First-principles data

[PET-OMat-S (machine-learned potential)] Mo3Rh2Co (P-6m2), at 2 GPa: volume = 14.1 Å³ per atom
[r²SCAN+D3(BJ)] Bi2STeI2 (P3m1): formation energy = -0.56 eV per atom
[r2SCAN] tetragonal ordered In0.5Ga0.25Al0.25Sb (I-4): electron effective mass = 0.04 electron masses
[PBEsol] tetragonal LaAu4 (I4/mmm): resistivity times mean free path, ρλ (in the basal plane) = 13.28 10⁻¹⁶ Ω m², resistivity times mean free path, ρλ (along c) = 17.56 10⁻¹⁶ Ω m², Poisson's ratio (Hill average) = 0.417, longitudinal speed of sound in a polycrystal = 3.118 km/s, transverse speed of sound in a polycrystal = 1.177 km/s, elastic Debye temperature = 144.2 K
[r2SCAN] InAl2NP2 (Imm2): longest distance from P to its first shell of neighbours = 2.532 Å
[HSE06+D3] trigonal H2Sb2ZrO6 (P-3m1): density = 4.072 g/cm³, mean distance to the nearest neighbour = 1.812 Å, lattice constant a = 5.972 Å, mean distance from the Sb site to its 4 nearest neighbours = 1.812 Å
[HSE06] AlLa2Y (I-4m2) (remark: without LO-TO splitting): highest zone-center phonon = 168 cm⁻¹
[r2SCAN] Sc2In3Ga3N8 (P3m1): volume = 13.7 Å³ per atom
[PET-OMat-S (machine-learned potential)] MgSe2 (R-3m), +3.6% biaxial strain in the (0001) plane: lowest optical phonon at the zone centre (negative if imaginary) = 74.92 cm⁻¹
[PBEsol+DMFT] VW2S4 (C2/m): largest lasting moment of a d shell in the paramagnet = 2.803 μB, largest instantaneous moment of a d shell = 3.019 μB
[MS0] tetragonal HfPt4 (I4/m) (remark: doubtful: it includes the strain energy of another functional's geometry): formation energy = -0.77 eV per atom
[PBEsol] triclinic CuGeF6 (P-1), (001) biaxial strain, ε = -1.5%: largest spin moment on one atom = 0.749 μB, energy relative to the unstrained cell = 0.697 meV/atom, mean in-plane stress, positive in tension = -0.642 GPa